Computed values

| compound | symmetry | case | functional | result |
|---|---|---|---|---|
| trigonal In2Pd4Ti3(0001) surface | P-3m1 | 8.5 Å film | PBEsol+SOC | mean density of states in a window of roughly ±0.2 eV centred on E_F 0.864 states/eV per atom |
| trigonal Al2NbTi5C4 | P3m1 | neutral Al-on-Ti antisite defect (site 3 of 5), 48-atom cell, from the pure elements | PET-MAD-S 1.6 (machine-learned potential) | E_f 1.6 eV |